Computed values

compound; symmetry; case; theory; remark; transition level ε(0/-) measured from the VBM [eV]; transition level ε(0/-) measured down from the CBM [eV]
beta-tin(II) sulfide; Cmcm; nitrogen at the sulfur position (N_S); HSE06; By its imaginary polar vibration the perfect crystal would distort at 0 K, and these numbers are for the undistorted form; 0.00; 0.56